## hexagonal CaMgSn (No. 189), calculated at 600 K
r²SCAN results
lattice thermal conductivity along the a axis within a single 100 nm grain: 1.2 W m⁻¹ K⁻¹
lattice thermal conductivity along the b axis within a single 100 nm grain: 1.2 W m⁻¹ K⁻¹
intragrain lattice thermal conductivity along c for a grain size of 100 nm: 1.4 W m⁻¹ K⁻¹

## rhombohedral CuMn3Sn2S8 (No. 160)
r²SCAN results
root-mean-square displacement of sulfur along the c axis at 298 K: 0.097 Å
root mean square atomic displacement (S, ⊥ c, 298 K): 0.102 Å

## ZnS2 (Pa-3)
r²SCAN results
largest phonon frequency in the Brillouin zone: 502 cm⁻¹
DOS-weighted average phonon frequency ωav: 214 cm⁻¹
Debye temperature from the mean phonon frequency: 411 K
widest gap in the phonon density of states: 226 cm⁻¹
phonon zero-point energy EZP: 39.8 meV per atom
specific heat at constant volume at 298 K: 0.519 J/g·K

## tetragonal MgZnSnSe4 (No. 82)
r²SCAN results
Kurtz–Perry effective second-harmonic generation coefficient dKP: 33.9 pm/V
max. d_SHG (all polarizations parallel): 46.3 pm/V
Miller's rule coefficient Δ: 0.236 pm/V

## antifluorite Mg2Ge (Fm-3m)
r²SCAN results
Fröhlich polaron binding energy Ep (hole): 12 meV
electron Fröhlich polaron binding energy: 9 meV

## Sc4Ti3O12 (P1), at 300 K
r²SCAN results
frequency at 50% cumulative lattice thermal conductivity: 69 cm⁻¹
frequency at 90% cumulative lattice thermal conductivity: 289 cm⁻¹

## rhombohedral Sc3MoO6 (No. 148), calculated at 600 K
r2SCAN+U results
lattice thermal conductivity along the a axis within a single 100 nm grain: 4.6 W m⁻¹ K⁻¹
lattice thermal conductivity along the b axis within a single 100 nm grain: 4.6 W m⁻¹ K⁻¹
intragrain lattice thermal conductivity along c for a grain size of 100 nm: 4.5 W m⁻¹ K⁻¹

## tetragonal SrNi2As2 (No. 139)
r²SCAN results
remark: without LO-TO splitting
highest phonon wavenumber at q = 0 (without LO–TO splitting): 240 cm⁻¹